Calculated properties

Formula & Symmetry & Functional & G-modulus [GPa] & Elastic modulus (E) [GPa] \\
\hline
Y-Co-Al compound Y3CoAl3 & Cmcm, orthorhombic & r²SCAN & 44 & 109 \\
SnVO4 & I41md & r²SCAN+U & 103 & 266 \\